Computed values

Calculations on orthorhombic CsYHgSe3 (Cmcm, orthorhombic) (ε_[010] = -0.75%, uniaxial) with r²SCAN yield an electron effective mass of 0.27 m₀.

With mBJ, we obtain for rhombohedral Cu2NbVO6 (R3, rhombohedral) (ε_[0001] = -3%, uniaxial) (remark: doubtful) an electron effective mass of 2.49 m₀.

With HSE06, we obtain for cubic Li3TaO4 (I-43m, cubic) a ρ of 5.937 g/cm³, a mean nearest-neighbour distance of 1.965 Å, a cell length a of 8.409 Å and an average nearest-neighbor distance at the 3-coordinate Ta site of 1.876 Å.

Calculations on orthorhombic La2YBiTe2 (Imm2, orthorhombic) (ε_[001] = -2.4%, uniaxial) with r²SCAN yield a volume per atom of 33.2 Å3/atom.

Calculations on Ga3Al2N4Sb (Cm) with r²SCAN yield an average nearest-neighbor distance at the 4-coordinate N site of 1.982 Å.

Calculations on tetragonal Ti5RuFe4 (P4/mmm, tetragonal) with r²SCAN yield a density of states N(E) averaged over approximately EF ± 0.2 eV of 0.202 states/eV per atom.

With r²SCAN, we obtain for tetragonal Ti2Nb3Ru5 (P4/mmm, tetragonal) (at a pressure of 10 GPa) a volume per atom of 14.6 Å3/atom.

With rev-vdW-DF2, we obtain for NbHfPt2S8 (C2/m) (remark: doubtful: it includes the strain energy of another functional's geometry) a ΔHf of -0.99 eV/atom.

With r²SCAN, we obtain for tetragonal Ba2MnSeO6 (P4/mmm, tetragonal) (cell parameters taken from Ba2MnTeO6) a computed band-gap energy of 0.00 eV.

Calculations on monoclinic Zr4Hg (C2/m, monoclinic) with PET-OMat-S (machine-learned potential) yield a lowest optical-branch frequency at the BZ center (negative for an imaginary mode) of 77.86 cm-1.

Calculations on tetragonal ReNi5Al (P4/mmm, tetragonal) (cell parameters taken from MnNi5Al) with PET-OMat-S (machine-learned potential) yield a Hill shear modulus of 68.47 GPa, an E_VRH of 184.1 GPa, an elastic constant C11 of 263.4 GPa, an elastic constant C12 of 205.8 GPa, an elastic constant C13 of 164.8 GPa and an elastic constant C33 of 211.0 GPa.

With GGA-PBEsol, we obtain for tetragonal Mn3FePd4 (P4/mmm, tetragonal) (remark: not the ground state) an elastic constant C44 of 97.20 GPa, a Hill-averaged Poisson ratio of 0.326, an isotropic aggregate VP of 5.117 km s⁻¹, an isotropic aggregate VS of 2.602 km s⁻¹ and an elastic-constant Debye temperature TD of 359.4 K.

Calculations on tetragonal IrAg6 (I4/mmm, tetragonal) with PET-OMat-S (machine-learned potential) yield a lowest optical-branch frequency at the BZ center (negative for an imaginary mode) of 37.63 cm-1.

With WC, we obtain for trigonal MgCd2Se3 (P3m1, trigonal) a volume per atom of 27.4 Å3/atom.

Calculations on hexagonal Ti4InPbN2 (P-6m2, hexagonal) with PET-MAD-S 1.6 (machine-learned potential) yield a bulk modulus of 113 GPa.

Calculations on trigonal PbCd2SeTe2 (P3m1, trigonal) (at a pressure of 2 GPa) with r²SCAN yield a computed lowest direct band-gap energy E_dir of 0.843 eV.

With r²SCAN, we obtain for W5Mn3 (I4/mmm) (on the lattice of Fe5Mn3) a bulk modulus of 587 GPa.

Calculations on TiRhCu2 (I4/mmm) (+1.5% uniaxial strain along [100]) with r²SCAN-L yield a density of states N(E) averaged over approximately EF ± 0.2 eV of 0.430 states/eV per atom and an avg. Fermi velocity vF of 3.710 10⁵ m/s.

With HSE06, we obtain for monoclinic Cd2Zn4S2TeSe3 (Cm, monoclinic) (ε_[001] = +1%, uniaxial) a longest Se bond length in the first coordination shell of 2.687 Å and an average transverse strain of -0.303 %.

With r²SCAN, we obtain for monoclinic TaAs2 (C2/m, monoclinic) (ε_[010] = +3%, uniaxial) a longest Ta bond length in the first coordination shell of 3.525 Å and an average transverse strain of -0.581 %.

Calculations on AcRuCoO6 (P312) with optPBE-vdW yield a density of states N(E) averaged over approximately EF ± 0.4 eV of 0.501 states/eV per atom, a degree of spin polarisation around EF of 34.20 % and a highest spin magnetic moment among all atomic sites of 1.314 Bohr magnetons.

Calculations on rhombohedral CoAg4Al3 (R3m, rhombohedral) (FM) with N12 (remark: doubtful: it includes the strain energy of another functional's geometry) yield a ΔHf of -0.09 eV/atom.

With GGA-PBEsol, we obtain for tetragonal Ni5GeSi (P4/mmm, tetragonal) a volume per atom of 11.4 Å3/atom.

Calculations on triclinic C7H5NS5 (P-1, triclinic) (ε_[100] = -0.5%, uniaxial) with HISS yield a computed lowest direct band-gap energy E_dir of 2.146 eV.